Calculations on a surface N atom (bonded to N and 2 Si; 0.1 Å below the adsorbate-free surface's top heavy atom) beside reacted O3 (split into O (on Si) and O2 (on N and Si)) on clean (0001) surface of β-Si3N4 (at a coverage of 0.67/nm²) with r²SCAN on r²SCAN+rVV10 geometries (remark: the surface is metastable, as it has a lower form; other products may be lower) yield a ground-state q_Bader(N) of -0.93 e. With harmonic transition-state theory on r²SCAN+rVV10//rev-vdW-DF2, we obtain for the reaction RhH(CO)2* + H* → Rh(CO)2* + H2* on Rh(111) (remark: the same calculation in rev-vdW-DF2 missed its lab check on barriers; the barrier may be too low, as DFT didn't follow the whole path; the slab's lower magnetic state isn't used) a base-10 logarithm of the per-site forward rate constant in s⁻¹ at 200 °C and unit coverages of 1.0, a base-10 logarithm of the per-site forward rate constant in s⁻¹ at 300 °C and unit coverages of 3.6, a base-10 logarithm of the per-site forward rate constant in s⁻¹ at 400 °C and unit coverages of 5.5 and a base-10 logarithm of the per-site reverse rate constant in s⁻¹ at 300 °C and unit coverages of 6.8. Calculations on a bilayer of α-In2Se3-type Ga2Se3 (fourfold side down) sliding from AbBcA BcCaB to AbBcA CaAbC stacking (sites lettered from the bottom, anions in capitals) with rev-vdW-DF2 (remark: not checked against measurements; rough, as the gap is nearly or fully closed) yield a change in the electrostatic potential jump, upper minus lower vacuum of -2.4 mV and a switchable 2D polarization (half the absolute change in out-of-plane dipole moment per unit area) of 0.011 pC/m. Calculations on wurtzite AlN with Sc on 8.33% of the cation sites ((0001) film at -3% biaxial strain, one quasi-random Al44Sc4N48 cell, single domain) with LDA (remark: not checked against measurements) yield an effective thin-film piezoelectric coefficient d33,f (substrate-clamped, along the surface normal) of 2.99 pm/V. Calculations on an intermediate of the gas-phase silylation Rh(EtCp)(chd) + SiH4 → Rh(SiH3)(chd) + EtCpH (singlet, whose only reacting bonds are the old Rh-C and the new Rh-Si; EtCpH: 1-ethylcyclopentadiene, chd: 1,3-cyclohexadiene) with ωB97M-V//ωB97X-D3(BJ) (remark: not checked against measurements) yield an enthalpy relative to the separated reactants at 298 K of -22.3 kJ/mol. Calculations on a C atom (in C2H2; bonded to H and C, and to O of the surface) of reacted C2H2 (turned into C2H3O (with OH from the slab, on Si)) on α-cristobalite SiO2(101) with 4.9 single silanols per nm² (coverage 0.61 per nm²) with HSE06 ΔSCF on r²SCAN+rVV10 geometries (remark: not checked against measurements; other products may be lower) yield a BE(C 1s) − BE(C 1s of C bonded to H and C in gaseous C2H2) of 0.88 eV. With RPBE//rev-vdW-DF2, we obtain for O3(ads) → O2(ads) + O(ads) on the Cu(111) surface (remark: it probably has a faster way to split) an activation energy (Ea) relative to the adsorbed reactant state of 0.04 eV and a saddle-point energy with respect to the gaseous reactant of -1.47 eV. Calculations on Si-substituted Pca2₁ HfO2, 6.25% of cation sites ((001) film with εxx = εyy = +1% in the film plane, one Hf30Si2O64 SQS supercell, homogeneous reversal, former spacer layers carrying the polarization afterwards and former polar layers acting as spacers) with r²SCAN+rVV10 (remark: this method missed its lab check; the polar phase is strongly distorted; the path passes a structure below both polar states; real films switch at far lower fields) yield an intrinsic switching field from the maximum slope of the energy path, forward of 16.7 MV/cm and a homogeneous-switching coercive field from the path's steepest slope, backward of 21.5 MV/cm. With RPBE, we obtain for Mo2 cluster on Ta(110) (lowest-lying isomer found, unreacted with the support) (remark: the same calculation in r2SCAN+rVV10 missed its lab check) an energy per atom to break the cluster up completely into isolated adatoms on the surface of 0.22 eV, an E_detach (one atom to an isolated adatom) of 0.44 eV, an energy per metal atom referenced to the bulk phase of the metal of 0.73 eV and a per-atom atomization energy of the supported cluster, to free atoms and the bare surface of 4.92 eV. With ωB97M-V//PBE0-D3(BJ), we obtain for the gas-phase reaction Zr(CH3O)(MeCp)2(CH3) → Zr(cyclo[C(CH2)CHCHCHCH])(MeCp)(CH3) + CH3OH (remark: this method missed its lab check on main-group barriers; the saddle lies below the separated products) an enthalpy barrier at 298 K for one step of 190.4 kJ/mol. Calculations on a Hf atom (bonded to 7 O at 1.92 to 2.53 Å; 3.5 Å into the amorphous HfO2 from the interface) in a stack of HfO2/InAs(001) stack (In-terminated substrate) with PBEsol ΔSCF on HSE06 geometries (remark: atoms' shifts narrowly missed their lab check; one small model of the interface; the frozen core made Hf's shifts 21% too large in test molecules) yield a Hf 4f XPS peak shift towards higher binding energy from the average position inside the amorphous HfO2 of -0.13 eV, an initial-state Hf 4f core-level shift with respect to the average line position inside the a-HfO2 of -0.16 eV and a screening contribution to the Hf 4f binding energy shift relative to the average in the amorphous HfO2 interior of 0.03 eV. Calculations on HCHO(ads) → HCO(ads) + H(ads) on the W(110) surface with harmonic transition-state theory on RPBE//rev-vdW-DF2 yield a log10(kf/s⁻¹) at 200 °C of 10.5, a log10(kf/s⁻¹) at 300 °C of 10.9, a log10(kf/s⁻¹) at 400 °C of 11.3, a base-10 logarithm of the per-site reverse rate constant in s⁻¹ at 300 °C and unit coverages of 5.0 and a log10 of the reaction probability per gas-surface collision at 300 °C of 0.0. Calculations on the reaction Ge2H6(g) → GeH3* + GeH3* (dissociative adsorption; the two halves go to facing atoms of two dimer rows) at whichever two nearby dimer atoms give the lowest path (bare Si and bare Si) on bare Si(001)-(2×1) surface, biaxial strain +3.0% (surface supercell of 2.51 nm²) with HSE06-D3(BJ)//r²SCAN+rVV10 (remark: not checked against measurements) yield an adsorption energy before reaction (negative if bound) of -0.90 eV and a reaction energy at the most stable site found, from separated reactants to product of -2.75 eV. With HISS, we obtain for the Sn_Ge–H_i complex in germanium (overall spin moment 1 μB when the defect charge is 0, 0 μB when it is -1) (remark: one charge is never the lowest (negative U); such barriers missed their lab check, and real ones can be far lower) a classical electron trapping barrier from configuration-coordinate potential energy curves, defect charge 0 before capture of 0.55 eV, a ΔEb for e⁻ capture (Marcus), initial charge state 0 of 0.57 eV and a non-radiative hole-capture barrier by Marcus theory, starting from charge state -1 of 0.14 eV. Calculations on Si–Si bond oxidation in SiH2(OH)-Si(OH)3 (Si cluster model) by aqueous HO2⁻ (explicit solvation by 3 extra waters, 1 molar etchant, oxidation in more than one elementary step) with ωB97M-V/C-PCM//B3LYP-D4 (remark: this method missed its lab check; the change with temperature is unreliable) yield a log₁₀(k_TST/s⁻¹) per bond (80 °C, [etchant] = 1 M) of 7.9. Calculations on an O atom (neighbours In at 2.13 Å (which has 5 O), In at 2.16 Å (5 O), In at 2.28 Å (6 O), In at 2.42 Å (5 O); 2.72 Å from the defect) at an O vacancy (charge 0; the missing O was bonded to 4 In; nearest metals In at 1.9 Å, In at 2.1 Å, In at 2.3 Å, In at 2.3 Å and In at 3.4 Å) in amorphous mixed oxide of indium, gallium and zinc in the atomic proportions 10:1:1 (broadening of 1 eV, energy axis shifted so the ZnO peak matches experiment) with LAK with a full core hole on r²SCAN geometries (remark: such values missed their lab check; a learned potential made the glass) yield an O K-edge absorption threshold (taken at a cross-section of 0.25 Mb) of 530.89 eV, an intensity-weighted mean energy of the O K-edge absorption (528–548 eV) of 538.02 eV, an energy position of peak 1 of 3 in the O K-edge X-ray absorption near-edge structure of 532.9 eV, an energy position of oxygen K-edge XANES peak 2 of 3 of 538.5 eV and an O K-edge photoabsorption peak location (no. 3 of 3) of 545.8 eV. With rev-vdW-DF2 on r²SCAN+rVV10 geometries, we obtain for the reaction P=O + HF → P(F)-OH of one molecule with one P=O bond in borophosphosilicate glass (Si28B6P4O75, B:P:Si = 3:2:14) (at one 1.45 Å P=O bond of the attacked PO4 unit, selected for low transition-state energy, the doubly bonded O bound to 1 P) (remark: barely checked against measurements; the glass is a bond-switching model; other bonds change too; probably about 0.2 eV too low, to judge by coupled cluster on molecules; the highest of 2 saddles; a higher saddle may lie on the way) a ΔE‡ (relative to the separated gas molecule and glass) of 0.12 eV and an E_act with respect to the molecule's most favorable state next to the bond of 0.66 eV. With BEEF-vdW + harmonic transition-state theory on rescaled rev-vdW-DF2 geometries and vibrations, we obtain for N penetration into Pt(111) (θ_N = 2.1 atoms/nm², lowest surface minimum → lowest subsurface minimum ≤ 2.15 Å deep) a log₁₀(k/s⁻¹) at 200 °C of 4.0, a log₁₀(k/s⁻¹) at 300 °C of 5.5 and a log₁₀(k/s⁻¹) at 400 °C of 6.6. With transition-state theory on rev-vdW-DF2//r²SCAN+rVV10, we obtain for the reaction [C4H7O]* + Ru(tmm)(CO)3 → [C4H7O]Ru(tmm)(CO)2* + CO (Ru(tmm)(CO)3 = tricarbonyl(trimethylenemethane)ruthenium) at a full inhibitor layer of butanal (bound by butanal → C4H7O* + ½ H2; 5.6 per nm²) on bare TiN(100) (1.78 nm² cell, gas at 10 Pa) (remark: not checked against measurements; an unconfirmed saddle; its electronic state is in doubt; the separated products may be too high; with estimated vibrations) a log₁₀ of the net reaction rate per surface site (s⁻¹) at 150 °C, side reactions ignored of -35.2, a log₁₀ of the net reaction rate per surface site (s⁻¹) at 250 °C, side reactions ignored of -29.0 and a log₁₀ of the net reaction rate per surface site (s⁻¹) at 350 °C, side reactions ignored of -24.7. Calculations on W(CH3C(CH2)(CH3)N) adsorbed on Si-terminated tetragonal WSi2(112) with RPBE//rev-vdW-DF2 (remark: the same calculation in rev-vdW-DF2 missed its lab check) yield an E_f (vs. W(s), CH4(g), NH3(g), H2(g)) of 4.04 eV. Calculations on a slab model of the orthorhombic Pca21 ZrO2 (101) surface (free-standing, 8 cation layers) (P ∥ c, 2 × (O → 2 F) per face, 37 Å² cell) with r²SCAN+rVV10 (remark: not checked against measurements; it may have no barrier to the lower form; only metastable) yield an interlayer relaxation between cation layers 7 and 8 relative to the bulk (numbered from the positive polar surface) of 0.2 %. Calculations on the reaction Hf(CH3)2* + 2 Cl* → Hf vacancy + HfCl2(CH3)2(g) at a top Hf atom (originally bonded to 4 O and 3 Cl) on m-HfO2(-111) chlorinated to 9.2 Cl per nm² (cell area 1.31 nm²) with rev-vdW-DF2//r²SCAN+rVV10 (remark: not checked against measurements; includes the strain of a crowded layer; may include a rearrangement of the surface) yield a desorption energy of the etching product of 1.35 eV. With r2SCAN, we obtain for a suspended (10-10)-oriented film, 1.17 nm in thickness, of hexagonal elemental ruthenium (P63/mmc, no. 194) (thickness 10 atomic layers, two Ru-terminated surfaces, each cut 0.78 Å above the underlying layer, T = 300 K, I ∥ [1-210]) (remark: not checked against measurements; magnetic here, unlike the bulk, perhaps spuriously; functionals differ widely on its moments) a ballistic conductance per unit width at E − EF = -0.2 eV of 19.9 G₀/nm, a ballistic conductance per unit width at E − EF = -0.1 eV of 20.6 G₀/nm, a ballistic conductance per unit width at E − EF = +0.1 eV of 20.7 G₀/nm and a ballistic conductance per unit width at E − EF = +0.2 eV of 20.3 G₀/nm. Calculations on gaseous CoS⁻ (quintet, anion of: cobalt monosulfide) with PBE0-D3(BJ)//ωB97X-D3(BJ) (remark: the triplet is spin-contaminated, so the true gap may differ much; a ground state's spin is unsure) yield a quintet-to-triplet electronic energy change of 0.13 eV.